{"compound": "ordered BeTe0.75Se0.25", "space_group": "P-4m2", "system": "Se vacancy (VSe), at the chemical potential limit most favorable to the defect", "method": "r²SCAN with HSE06 band edges", "defect formation energy at mid-gap [eV]": 3.13}
{"compound": "C15H10Cl2O", "space_group": "P-1", "system": "C vacancy (VC), 2i site at (0.42, 0.48, 0.32)", "method": "r²SCAN+rVV10 with HSE06 band edges", "number of unpaired electrons in the +1 charge state": 1, "number of unpaired electrons in the 0 charge state": 0.00}